Calculated properties

Q: What does PBEsol+U give for CsVI3(10-10) surface (P63/mmc) (6.9 Å thick film) (remark: not the ground state)?
A: The net magnetic moment μ is 0.60 μB/atom.

Q: What does HSE06 give for Ba6GaBiSb (P-6)?
A: The electronic density of states near the Fermi level (within about 0.4 eV) is 0.820 states/eV per atom.